Computed values

Task: estimate the r2SCAN+rVV10 result for Lu3BO6 (Cmc21).
Answer: average volume per atom 11.3 Å^3/atom

Q: What does r2SCAN+rVV10 give for PtTh2NCl (P-3m1, No. 164)?
A: The average volume per atom is 24.2 Å^3/atom.

Task: estimate the DFT (r2SCAN) result for Ni5PtZn2 (P-4m2, No. 115).
Answer: bulk modulus 196 GPa

Q: What does r2SCAN+rVV10 give for Te15Br2Cl2 (C2, No. 5)?
A: The magnetic moment per atom is 0.00 μB per atom.

Task: estimate the r2SCAN+rVV10 result for Hg3Te2Br2 (I213, No. 199).
Answer: mass per unit volume 7.69 g cm⁻³ and cohesive energy 1.87 eV/atom
As measured, it has a density of 7.59 g/cm³ (cubic, calculated from X-ray cell).

Task: estimate the DFT (r2SCAN) result for KFe3SiO7 (Cm, No. 8).
Answer: mass per unit volume 3.52 g cm⁻³ and cohesive energy 5.21 eV/atom

Q: What does PBEsol+DMFT at 600 K give for ZnNiFe4O8 (R3m) (double counting: following, kelvin: 600)?
A: The magnetic-ion contribution to the states at the poorer edge of the DMFT gap (0 if there is no gap or a wide band sets it) is 42 %.

Task: estimate the DFT (r2SCAN) result for GaI (Fm-3m, No. 225).
Answer: average volume per atom 35.6 Å^3/atom

Q: What does DFT (r2SCAN) give for Tl2CdSiTe4 (I-42m)?
A: The bulk modulus is 24 GPa.

Task: estimate the r2SCAN+rVV10 result for PaCBr (Pmmn).
Answer: average volume per atom 25.3 Å^3/atom

Task: estimate the hybrid DFT (HSE06) result for Cs5CuAs2 (R-3m, No. 166).
Answer: calculated bandgap energy 1.50 eV

Q: What does DFT (r2SCAN) give for BaMn2GeAs (P4/mmm, No. 123)?
A: The average volume per atom is 22.7 Å^3/atom.

Task: estimate the DFT (r2SCAN) result for LiAlSiO4 (Imma, No. 74).
Answer: magnetic moment per atom 0.00 μB per atom

Q: What does DFT (PBE) give for Cs2SrSn4 (P63mc, No. 186)?
A: The average volume per atom is 40.8 Å^3/atom.

Task: estimate the DFT (r2SCAN) result for LiMnF3 (Pm-3m, No. 221).
Answer: highest magnetic moment on any atom 4.61 Bohr magnetons, net magnetization 0.00 T and energy advantage of parallel spin alignment over the best alternative arrangement -8 meV per magnetic atom

Task: estimate the DFT (PBE) result for Na5BrCl4 (I4/m, No. 87).
Answer: formation enthalpy -1.79 eV/atom

Q: What does r2SCAN+rVV10 give for LiBePS4 (P-42c, No. 112)?
A: The mass per unit volume is 2.24 g cm⁻³, the ΔE vs. competing phases is 51 meV atom⁻¹ and the cohesive energy is 3.85 eV/atom.

Task: estimate the r2SCAN+rVV10 result for Ca4Bi2O (I4/mmm).
Answer: mass per unit volume 5.40 g cm⁻³, ΔE vs. competing phases -75 meV atom⁻¹ and cohesive energy 4.16 eV/atom

Task: estimate the DFT (r2SCAN) result for Sr4Ag2C6Se5 (P321, No. 150).
Answer: average volume per atom 21.1 Å^3/atom

Q: What does r2SCAN+rVV10 give for β-SO3 (P21/c, No. 14)?
A: The bulk modulus is 13 GPa.

Q: What does DFT (r2SCAN) give for RbNb(BO3)2 (R-3m)?
A: The modulus of rigidity (G) is 41 GPa and the elastic modulus is 102 GPa.

Task: estimate the DFT (r2SCAN) result for TiVP2 (Pnnm).
Answer: formation enthalpy -1.07 eV/atom

Q: What does DFT (r2SCAN) give for LiMnBO3 (P-6)?
A: The magnetic moment per atom is 0.00 μB per atom.

Task: estimate the DFT (PBEsol) result for RbNb2O4 (Cmc21).
Answer: average volume per atom 15.1 Å^3/atom

Q: What does DFT (PBE) give for Gd2CuS4 (C2/m, No. 12)?
A: The formation enthalpy is -1.45 eV/atom.

Task: estimate the DFT (PBE) result for Cr2Ni3Ga2B2 (Cmmm, No. 65).
Answer: magnetic moment per atom 0.00 μB per atom

Q: What does DFT (r2SCAN) give for NbMoC2 (R-3m, No. 166)?
A: The calculated bandgap energy is 0.00 eV.

Task: estimate the DFT (r2SCAN) result for D019 ZrNi3 (P63/mmc) (no spin).
Answer: mass per unit volume 8.65 g cm⁻³, cohesive energy 5.35 eV/atom and DOS at EF 0.326 per eV per atom
As measured, ZrNi3 (P63/mmc) has a density of 8.3 g/cm³.

Task: estimate the DFT (r2SCAN) result for K2CrO2 (Immm, No. 71).
Answer: mass per unit volume 3.27 g cm⁻³ and cohesive energy 3.74 eV/atom

Task: estimate the r2SCAN+rVV10 result for TlMn2CrO6 (P-1, No. 2).
Answer: average volume per atom 12.9 Å^3/atom

Q: What does hybrid DFT (HSE06) give for Ba3PH3 (Pm-3m, No. 221)?
A: The calculated minimum direct energy gap is 1.94 eV.

Q: What does r2SCAN+rVV10 give for CoS (P4/nmm)?
A: The highest magnetic moment on any atom is 0.54 Bohr magnetons, the net magnetization is 0.20 T, the absolute spin polarisation at the Fermi level is 40 % and the energy advantage of parallel spin alignment over the best alternative arrangement is 0.4 meV per magnetic atom.